Computed values

* Si$_{2}$N$_{2}$O glass, Ag interstitial defect ($\mathrm{Ag_{i}}$), mean over sites: HSE06 (remark: this method missed its lab check in oxides; a learned potential made the glass) vertical level above valence band (charge 0 to +1) 1.37 eV, vertical level below conduction band (charge 0 to +1) 3.31 eV, vertical level above valence band (charge 0 to -1) 4.19 eV, vertical level below conduction band (charge 0 to -1) 0.49 eV, vertical level above valence band (charge -1 to 0) 1.32 eV, vertical level below conduction band (charge -1 to 0) 3.38 eV